DFT results

| compound | symmetry | system | theory | remark | result |
|---|---|---|---|---|---|
| wurtzite-phase Al0.67Sc0.33N(0001) layer between two molybdenum (110) contacts held at the same potential | - | 8 cation planes thick, ordered alloy with zigzag chains of the rarer cation, bcc Mo strained to fit the film, single domain, with Si in place of all the outermost cations at its top interface, polarized away from the top interface | PBEsol on r2SCAN+rVV10 geometries | not checked against measurements; an interface reacted | E⊥ in the film (normal to the film plane, negative if opposing P) 3.0 MV/cm |
| Ru(acac)3* → Ru(acac)2* + acac* on H-precovered Ru(10-15) (8.9 H/nm²) | - | 1.69 nm² cell, acac: acetylacetonate | harmonic transition-state theory on r2SCAN+rVV10//rev-vdW-DF2 | the same calculation in rev-vdW-DF2 missed its lab check on clean surfaces' barriers; may be too fast, as any rise to the separated fragments isn't counted | log10 k_fwd (s⁻¹) at 200 °C 9.2; log10 k_fwd (s⁻¹) at 300 °C 9.9; log10 k_fwd (s⁻¹) at 400 °C 10.4; log10 of the probability of reaction per impinging gas molecule at 300 °C, provided the layer does not block it 0.0 |
| ruthenium aluminide | Pm-3m | vacancy-assisted niobium migration, replacing aluminum, with an aluminum-site vacancy as its partner | r²SCAN | this method missed its lab check; the vacancy wasn't relaxed in its final electronic state | activation energy of diffusion at a fixed vacancy concentration 3.91 eV |
| Hf(NH)Br3(ads) → HfNBr3(ads) + H(ads) on HfN(100) with mixed Hf/N termination | - | - | harmonic transition-state theory on rev-vdW-DF2 | this method missed its lab check on barriers | log10 k_fwd (s⁻¹) at 200 °C -5.0; log10 k_fwd (s⁻¹) at 300 °C -1.9; log10 k_fwd (s⁻¹) at 400 °C 0.3; log10 of the reverse rate constant in s⁻¹ at 300 °C, per site at unit coverages 0.6 |
| decomposition of surface-bound CHCHCHCHCHCHO to surface-bound CHCHCCHCHCHO and hydrogen adatom on Rh(100) | - | - | rev-vdW-DF2 | not checked against measurements | ΔrE for separately adsorbed species -0.17 eV |
| amorphous In-Ga-Zn oxide (In:Ga:Zn = 1:3:2) | - | O atom (bonded to 3 Ga; 3.16 Å from the defect) at an O vacancy with one H 2.2 Å away (charge -1; as H on metal; the missing O was bonded to 3 Ga; the metals nearest to the vacant site are Ga at 1.6 Å, Ga at 1.6 Å, Ga at 2.5 Å, Ga at 3.2 Å and Ga at 3.3 Å) | r²SCAN | such values missed their lab check; a learned potential made the glass; metals trap two of the electrons, and in HSE06 such forms are almost never as stable as charge +1 | oxygen-17 quadrupolar coupling C_Q 4.59 MHz; quadrupolar asymmetry parameter ηQ 0.60 |
| OsAl | Pm-3m | isolated [110] nanowire with a diameter of 0.45 nm, made, 5 atoms per unit cell, composition Al3Os2 | PBEsol on rescaled r2SCAN geometries | partly reconstructed from the ideal cut | maximum atomic magnetic moment 0.16 μ_B; min. on-site moment μ_min (negative if antiparallel to μ_max) 0.01 μ_B; signed sum of atomic magnetic moments in the 5-atom cell 0.27 μ_B |
| freestanding (101)-oriented tetragonal Hf0.5Zr0.5O2 (P42/nmc) thin film with a thickness of 6 cation layers | - | hkl referred to a 3.6×3.6×5.2 Å cell, Hf/Zr alternating planes, clean surfaces, 2 Lu substituting Hf and 1 O vacancy per 45 Å², dopants in cation layer 2 | r2SCAN+rVV10 | not checked against measurements | mean change on doping in the bond vectors of cation layer 1, counted from the face near the dopants 0.52 Å; mean change on doping in the bond vectors of cation layer 2, counted from the face near the dopants 0.29 Å; mean change on doping in the bond vectors of cation layer 3, counted from the face near the dopants 0.09 Å; mean change on doping in the bond vectors of cation layer 4, counted from the face near the dopants 0.04 Å; mean change on doping in the bond vectors of cation layer 5, counted from the face near the dopants 0.02 Å; mean change on doping in the bond vectors of cation layer 6, counted from the face near the dopants 0.01 Å |
| amorphous oxide of Ga and Zn in the atomic ratio 1:5 | - | O atom (bonded to 4 Zn; 2.51 Å from the defect) at an O vacancy with one H 2.8 Å away (charge -1; as H on metal; the missing O was bonded to 1 Ga and 2 Zn; the metals nearest to the vacant site are Zn at 1.5 Å, Ga at 1.6 Å, Zn at 1.9 Å, Zn at 3.2 Å and Zn at 3.5 Å) | LAK on r2SCAN geometries | such values missed their lab check; a learned potential made the glass; metals trap two of the electrons, and in HSE06 such forms are almost never as stable as charge +1 | oxygen-17 quadrupolar coupling C_Q 3.88 MHz |
| fluorosilicate glass (SiOF) with 7% F (modelled as Si36F8O68) | - | reaction Si-O + HBr → Si-Br + H-O of one molecule with one Si-O bond, at one 1.59 Å bond picked as typical, with the attacked Si bonded to 1 F and 3 O, and the leaving O to 2 Si at an angle of 153° to the bond | PBE0-D3(BJ) on r2SCAN+rVV10 geometries | barely checked against measurements; the glass is a bond-switching model; probably about 0.2 eV too low, to judge by coupled cluster on molecules; the attacked bond doesn't fully break | energy of the activated complex relative to the free gas and the bare glass 1.71 eV; energy barrier relative to the most stable pre-reaction complex at the bond 1.91 eV |
| Co at the Ir(111)/N-terminated wurtzite AlN(000-1) coincidence interface | - | on the highest-compression Ir site, 1 solute per 0.77 nm², 4:3 surface-cell ratio, 30° in-plane rotation, AlN under 1% and 1% strain | r²SCAN | not checked against measurements; an idealized interface, with no sites tried inside the AlN | segregation energy relative to a substitutional site in bulk Ir (negative = favorable segregation) 0.31 eV |
| octafluorocyclobutane adsorbed on fluorinated bixbyite In2O3(111), with 3.4 bridging F per nm² | - | molecular adsorption, coverage 0.56 nm⁻² | HSE06-D3//r2SCAN+rVV10 | not checked against measurements | adsorption energy (negative if bound) -0.42 eV |